Al2F15Ni3 (space group Cm) by r²SCAN+U -> calculated Eg 0.8 eV
BaCoO6Si2 (space group P-421m) by r²SCAN+U -> calculated Eg 2.5 eV
orthorhombic GeN2Zn by HSE -> calculated Eg 3.3 eV [experiment: band gap = 3.4 eV (photoluminescence)]
Br2GdO4Re (space group Cmcm) by r²SCAN+rVV10 -> calculated Eg 0.6 eV
SSe5Zr2 (space group Pm) by HSE -> calculated Eg 1.2 eV
In4P4SZn (space group R3m) by HSE -> calculated Eg 1.4 eV
Ag2Cl4Zn (space group P21/m) by HSE -> calculated Eg 3.1 eV
CsI3Sr (space group Cmcm) by HSE -> calculated Eg 4.8 eV
MnP2 (space group Pnnm) by GGA-PBE -> calculated Eg 0.0 eV
Cu2Na2Se3Zn (space group P63mc) by r²SCAN -> calculated Eg 0.3 eV
Cl3IN3Zr3 (space group C2/m) by r²SCAN+rVV10 -> calculated Eg 1.0 eV
F4FeLi (space group P21212) by r²SCAN+U -> calculated Eg 3.9 eV